compound, space group, case, functional, remark, mean electron mass [m_e], measured
Ba₂ZrSnO₆, P4/mmm, -, DFT (PBEsol), -, 0.31, -
Sc₄Al₃N₇, R3m, -, SCAN, -, 0.40, -
LaBiAl₂O₆, P4/mmm, -, DFT (PBE), -, 0.42, -
Cd₂Sc₂InGaO₈, C2/m, -, DFT (PBE), -, 0.25, -
Cd₃SeTe₂, Imm2, +1.5% equibiaxial strain in (010), DFT (r2SCAN), -, 0.09, -
HfSnS₃O, Cm, -, DFT (r2SCAN), -, 0.43, -
LiAgF₂, R-3m, -2% uniaxial strain parallel to [1-100], RPBE, -, 1.06, -
HfZrSi₂O₈, Pm, -, DFT (PBE), -, 1.94, -
rock-salt CsBr, Fm-3m, -, DFT (PBEsol), -, 0.37, -
Mo4Se7Te, Pm, +3% biaxial strain in the (001) plane, DFT (LDA), -, 0.69, -
BaZrO₃, I4/m, -, DFT (r2SCAN), -, 1.80, -
ScNO4, I41/amd, -, DFT (PBEsol), -, 0.95, -
PbSnO₂, -, "two-dimensional structure, biaxially strained in plane by +0.8%", DFT (LDA), -, 0.56, -
Hf₂ZrS₂Se₄, -, "two-dimensional structure, ΔL/L0 = +2.25% along the in-plane direction orthogonal to a shortest lattice vector, other dimensions clamped", r2SCAN+rVV10, doubtful, 0.45, -
monoclinic InSe, C2/m, -, rSCAN, -, 0.21, InSe (phase not stated): electron mass = 0.143 m_e
W₂Mo₂Se₃STe₄, -, "two-dimensional structure, biaxially strained in plane by +1%", DFT (PBE), -, 0.49, -